Computed values

According to ωB97X-D3(BJ), the product complex of the gas-phase silylation NbCp(CO)4 + SiH4 → Nb(SiH3)(CO)4 + CpH (singlet) has a d(Nb–C) for the bond broken by the reaction of 2.31 Å, a Nb-C Mayer bond order (bond broken by the reaction) of 2.21, a d(H–Si) for the bond broken by the reaction of 4.55 Å, a H-Si Mayer bond order (bond broken by the reaction) of 0.00, a d(Nb–Si) for the bond formed by the reaction of 2.65 Å and a Nb-Si MBO (bond formed on reaction) of 0.82.